Simulation summary

crystal; symmetry; theory; enthalpy of formation [eV per atom]
ordered AlP0.75Sb0.25; No. 121; PET-OMat-S (machine-learned potential); -0.47
LiAgPb2Cl6; R3; PBEsol; -1.16
Cu2MnSiSe4; No. 121; PBEsol; -0.29
Ca-Mg-In-Zn compound CaMgInZn3; No. 139; rMS-RPBEl; -0.10